Simulation summary

Within r²SCAN, a Zn atom (bonded to 4 O at 1.93 to 2.02 Å) in low-density amorphous InGaZnO4 (5.53 g/cm³) (defect-free, melt-quenched sample 6) (remark: such values missed their lab check; a learned potential made the glass) is found to have a zinc-67 quadrupolar coupling C_Q of -26.3 MHz and a η (EFG) of 0.80.